Task: estimate the r2SCAN+rVV10 result for Pca2₁ ZrO₂ with 6.25% Ca on cation sites, compensated by vacancies on 3.12% of O sites (at zero stress, single quasirandom Zr₃₀Ca₂O₆₂ supercell without domain walls, tensor axes: 1 long axis, 3 along P (P = 0 in fluorite)) (remark: the polar phase is strongly distorted).
Answer: clamped-ion piezoelectric constant e33 0.43 C/m², internal-strain part of the piezoelectric constant e33 -0.11 C/m² and clamped-ion elastic constant C33 440 GPa

Q: What does r2SCAN+rVV10 give for polar orthorhombic (Pca21) ZrO2 with Mg on 3.12% of the cation sites and compensating vacancies on 1.56% of the O sites ((111) film at +2% biaxial strain, one quasi-random Zr31MgO63 cell, single domain, axis 1 the long one and 3 along the polarization as counted from fluorite)?
A: The clamped-ion piezoelectric constant e33 is 0.60 C/m², the internal-strain part of the piezoelectric constant e33 is -1.88 C/m² and the clamped-ion elastic constant C33 is 406 GPa.

Task: estimate the r2SCAN+rVV10 result for Zn/Mo co-substituted wurtzite AlN with cation-site fractions of 6.25% Zn and 2.08% Mo (no applied stress, one SQS realization with cell contents Al₄₄Zn₃MoN₄₈, uniformly poled (one domain)).
Answer: clamped-ion piezoelectric constant e33 -0.48 C/m², internal-strain part of the piezoelectric constant e33 2.03 C/m² and clamped-ion elastic constant C33 461 GPa

Q: What does r2SCAN+rVV10 give for wurtzite AlN with 16.7% In on the cation sublattice (single-domain (0001) epitaxial film, -3% biaxial strain, alloy modeled by one Al₄₀In₈N₄₈ SQS)?
A: The clamped-ion piezoelectric constant e33 is -0.66 C/m², the internal-strain part of the piezoelectric constant e33 is 1.57 C/m² and the clamped-ion elastic constant C33 is 512 GPa.

Task: estimate the r2SCAN+rVV10 result for Pca2₁ Hf₀.₅Zr₀.₅O₂ with 6.25% Lu on cation sites, compensated by vacancies on 1.56% of O sites (single-domain (001) epitaxial film at -2% in-plane biaxial strain, single Hf₁₅Zr₁₅Lu₂O₆₃ SQS, 1 ∥ long axis, 3 ∥ polarization defined relative to the fluorite phase).
Answer: clamped-ion piezoelectric constant e33 0.64 C/m², internal-strain part of the piezoelectric constant e33 -1.44 C/m² and clamped-ion elastic constant C33 452 GPa

Q: What does r2SCAN+rVV10 give for polar orthorhombic (Pca21) HfO2 with Nd on 6.25% of the cation sites and compensating vacancies on 1.56% of the O sites ((001) film at -2% biaxial strain, one quasi-random Hf30Nd2O63 cell, single domain, axis 1 the long one and 3 along the polarization as counted from fluorite)?
A: The clamped-ion piezoelectric constant e33 is 0.62 C/m², the internal-strain part of the piezoelectric constant e33 is -1.63 C/m² and the clamped-ion elastic constant C33 is 458 GPa.

Q: What does r2SCAN+rVV10 give for orthorhombic Pca2_1 Hf₀.₅Zr₀.₅O₂ with Gd and Sc on 3.12% and 3.12% of the cation sites and compensating V_O on 1.56% of the O sites (at zero stress, single quasirandom Hf₁₅Zr₁₅GdScO₆₃ supercell without domain walls, tensor axes: 1 long axis, 3 along P (P = 0 in fluorite))?
A: The clamped-ion piezoelectric constant e33 is 0.59 C/m², the internal-strain part of the piezoelectric constant e33 is -2.06 C/m² and the clamped-ion elastic constant C33 is 432 GPa.

Task: estimate the r2SCAN+rVV10 result for wurtzite AlN with 16.7% Sc on the cation sublattice (single-domain (0001) epitaxial film, +2% biaxial strain, alloy modeled by one Al₄₀Sc₈N₄₈ SQS).
Answer: clamped-ion piezoelectric constant e33 -0.36 C/m², internal-strain part of the piezoelectric constant e33 2.93 C/m² and clamped-ion elastic constant C33 381 GPa

Q: What does r2SCAN+rVV10 give for Pca2₁ Hf₀.₅Zr₀.₅O₂ with 3.12% Ca on cation sites, compensated by vacancies on 1.56% of O sites (single-domain (001) epitaxial film at -1% in-plane biaxial strain, single Zr₁₆Hf₁₅CaO₆₃ SQS, 1 ∥ long axis, 3 ∥ polarization defined relative to the fluorite phase)?
A: The clamped-ion piezoelectric constant e33 is 0.62 C/m², the internal-strain part of the piezoelectric constant e33 is -1.72 C/m² and the clamped-ion elastic constant C33 is 439 GPa.

Task: estimate the r2SCAN+rVV10 result for Pca2₁ Hf₀.₅Zr₀.₅O₂ with 3.12% Sr on cation sites, compensated by vacancies on 1.56% of O sites (at zero stress, single quasirandom Zr₁₆Hf₁₅SrO₆₃ supercell without domain walls, tensor axes: 1 long axis, 3 along P (P = 0 in fluorite)).
Answer: clamped-ion piezoelectric constant e33 0.59 C/m², internal-strain part of the piezoelectric constant e33 -2.08 C/m² and clamped-ion elastic constant C33 426 GPa

Task: estimate the r2SCAN+rVV10 result for Si-doped polar orthorhombic Hf₀.₅Zr₀.₅O₂ (Pca2₁) with Si on 6.25% of cation sites (single-domain (001) epitaxial film at -3% in-plane biaxial strain, single Hf₁₅Zr₁₅Si₂O₆₄ SQS, 1 ∥ long axis, 3 ∥ polarization defined relative to the fluorite phase) (remark: functionals disagree widely).
Answer: clamped-ion piezoelectric constant e33 0.58 C/m² and internal-strain part of the piezoelectric constant e33 -0.66 C/m²

Q: What does r2SCAN+rVV10 give for Pca2₁ HfO₂ with 12.5% Tb on cation sites, compensated by vacancies on 3.12% of O sites (at zero stress, single quasirandom Hf₂₈Tb₄O₆₂ supercell without domain walls, tensor axes: 1 long axis, 3 along P (P = 0 in fluorite))?
A: The clamped-ion piezoelectric constant e33 is 0.50 C/m², the internal-strain part of the piezoelectric constant e33 is -1.28 C/m² and the clamped-ion elastic constant C33 is 431 GPa.

Q: What does r2SCAN+rVV10 give for wurtzite GaN with 16.7% La on the cation sublattice (no applied stress, one SQS realization with cell contents Ga₄₀La₈N₄₈, uniformly poled (one domain))?
A: The clamped-ion piezoelectric constant e33 is -0.98 C/m², the internal-strain part of the piezoelectric constant e33 is 1.89 C/m² and the clamped-ion elastic constant C33 is 371 GPa.

Q: What does r2SCAN+rVV10 give for Ca/Nb co-substituted wurtzite GaN with cation-site fractions of 33.3% Ca and 16.7% Nb (no applied stress, one SQS realization with cell contents Ga₂₄Ca₁₆Nb₈N₄₈, uniformly poled (one domain)) (remark: functionals disagree widely)?
A: The clamped-ion piezoelectric constant e33 is -0.67 C/m² and the internal-strain part of the piezoelectric constant e33 is 1.91 C/m².

Task: estimate the r2SCAN+rVV10 result for Mg/Mo co-substituted wurtzite AlN with cation-site fractions of 12.5% Mg and 4.17% Mo (no applied stress, one SQS realization with cell contents Al₄₀Mg₆Mo₂N₄₈, uniformly poled (one domain)).
Answer: clamped-ion piezoelectric constant e33 -0.42 C/m², internal-strain part of the piezoelectric constant e33 2.29 C/m² and clamped-ion elastic constant C33 431 GPa

Task: estimate the r2SCAN+rVV10 result for Pca2₁ ZrO₂ with 6.25% Lu on cation sites, compensated by vacancies on 1.56% of O sites (single-domain (001) epitaxial film at -2% in-plane biaxial strain, single Zr₃₀Lu₂O₆₃ SQS, 1 ∥ long axis, 3 ∥ polarization defined relative to the fluorite phase) (remark: functionals disagree widely).
Answer: clamped-ion piezoelectric constant e33 0.66 C/m² and internal-strain part of the piezoelectric constant e33 -1.48 C/m²